Calculated properties

HfSiO4/Si(001) interface with a nearby oxygen vacancy, 5.6 Å into the amorphous HfSiO4 from interface 1, the upper (001) face of Si against HfSiO4, at a site bonded to 1 Hf + 1 Si / HISS (remark: one site in one model; a metastable level in HSE06; not converged with the cell's size; a lower structure may be missing; the same calculation in HSE06 missed its lab check) / ε(+2/+1) − E_VBM, Si 0.12 eV
regular Si-Si bond with 2 added Cl atoms near the SiO2/Si(001) interface, model 2, 1.9 Å into the Si from interface 1 / TASK (remark: one site in one model; one charge is only metastable; the defect moves or rebonds away from this site; its depth differs with its charge; the same calculation in HSE06 missed its lab check) / ε(0/-2) − E_VBM, Si 1.13 eV / ε(-1/-2) − E_VBM, Si 1.32 eV
O vacancy near the interface in Hf0.5Zr0.5O2/SiO2/Si(001), 3.6 Å into the amorphous Hf0.5Zr0.5O2 from interface 2, the first interface of SiO2 with Hf0.5Zr0.5O2, at a site bonded to 1 Hf + 3 Zr / HSE06 (remark: one site in one model; one charge is only metastable; the glass itself may hold the carrier; the defect moves or rebonds away from this site; a nearby site is lower; a lower state of another sort isn't counted; not converged with the cell's size; a lower structure may be missing; this method missed its lab check) / ε(+2/+1) − E_VBM, Si 1.60 eV / depth of the (+2/+1) transition level below the Si conduction band edge -0.48 eV / (+2/+1) charge transition level above the VBM of amorphous SiO2 5.08 eV / trap level (+2/+1) below E_C of a-SiO2 2.40 eV / (+2/+1) charge transition level above the VBM of amorphous Hf0.5Zr0.5O2 4.76 eV / trap level (+2/+1) below E_C of a-Hf0.5Zr0.5O2 0.55 eV
single Si vacancy in the near-interface region of Si2N2O on (001)-oriented Si, 3.5 Å into the Si from interface 1, at a site bonded to 4 Si / r²SCAN (remark: one site in one model; a nearby site is lower; a lower state of another sort isn't counted; a broken-symmetry spin state; the same calculation in HSE06 missed its lab check) / ε(0/-1) − E_VBM, Si 0.53 eV
(V_O + 2F) defect near the interface of Si4O5N2 with the Si(001) substrate, 0.3 Å into the amorphous Si4O5N2 from interface 1 / r²SCAN (remark: one site in one model; one charge is only metastable; its depth differs with its charge; the same calculation in HSE06 missed its lab check) / ε(+1/0) − E_VBM, Si -1.29 eV
interstitial O near the Si(001)/HfO2 interface, 6.5 Å into the amorphous HfO2 from interface 1, the upper (001) face of Si against HfO2, bonded to 3 Hf + 1 O at charge 0, bonded to 3 Hf at charge -2 / r²SCAN (remark: one site in one model; one charge is only metastable; includes a wider rearrangement of the stack; its depth differs with its charge; the same calculation in HSE06 missed its lab check) / ε(0/-2) − E_VBM, Si -1.26 eV